DFT results

Cd2TeSe [I-42d] / r2SCAN+rVV10 / ⟨V_Bader⟩(Cd) 23.3 Å^3 / ⟨V_Bader⟩(Te) 43.6 Å^3 / ⟨V_Bader⟩(Se) 35.1 Å^3
La3Ir4P4 [#71] / r2SCAN / ⟨V_Bader⟩(La) 19.4 Å^3 / ⟨V_Bader⟩(Ir) 20.2 Å^3 / ⟨V_Bader⟩(P) 16.7 Å^3